Simulation summary

Q: What does DFT (PBEsol) give for ordered Mg$_{2.5}$Cd$_{0.5}$Zn$_{2}$Sn (I4/mmm) (+2.4% (001) biaxial strain, out-of-plane dimension fixed)?
A: The lowest optical phonon at the zone centre (negative if imaginary) is 24.18 cm⁻¹.

Task: estimate the hybrid DFT (HSE06) result for FrKBr$_{2}$ (R-3m).
Answer: density 3.948 g/cm³, mean distance to the nearest neighbour 3.473 Å, lattice constant a 4.979 Å, lattice constant c 24.80 Å and mean distance from the Br site to its 6 nearest neighbours 3.546 Å

Task: estimate the hybrid DFT (HSE06) result for ordered ZnS$_{0.25}$Se$_{0.5}$Te$_{0.25}$ (C2/m).
Answer: volume 19.8 Å³/atom

Task: estimate the PET-OMat-S (machine-learned potential) result for CaLaZn$_{2}$As$_{2}$ (P-3m1).
Answer: formation energy -0.77 eV/atom

Task: estimate the hybrid DFT (HSE06) result for CsLiMgS2 (C2/m).
Answer: formation energy -1.49 eV/atom

Q: What does MS1 give for RuPtO$_{4}$ (Cmmm) ((001) biaxial strain, ε = -2.4%)?
A: The computed band gap is 0.00 eV.

Q: What does DFT (PBEsol) give for Cd$_{2}$B (P-3m1)?
A: The lowest optical phonon at the zone centre (negative if imaginary) is 31.82 cm⁻¹.

Task: estimate the DFT (r2SCAN) result for perovskite yttrium orthoscandate.
Answer: lowest optical phonon at the zone centre (negative if imaginary) 95.65 cm⁻¹, mean electronic relative permittivity 4.346 and long-wavelength refractive index (mean over directions) 2.085

Q: What does PET-OMat-S (machine-learned potential) give for BaZnGa (P6$_{3}$/mmc) (lattice parameters set to SrZnGa values) (remark: without LO-TO splitting)?
A: The highest zone-center phonon is 174 cm-1.

Q: What does DFT (r2SCAN) give for Na$_{2}$YBiTe$_{3}$Se (Pm) ((010) biaxial strain, ε = -1%)?
A: The lowest optical phonon at the zone centre (negative if imaginary) is 45.39 cm⁻¹, the mean electronic relative permittivity is 8.283 and the long-wavelength refractive index (mean over directions) is 2.878.

Task: estimate the DFT (r2SCAN) result for SrMg$_{2}$TeO$_{6}$ (R-3) (P = 7.5 GPa).
Answer: computed smallest direct gap 4.719 eV

Q: What does DFT (PBEsol) give for V6N (P-31m) (remark: without LO-TO splitting)?
A: The highest zone-center phonon is 696 cm-1.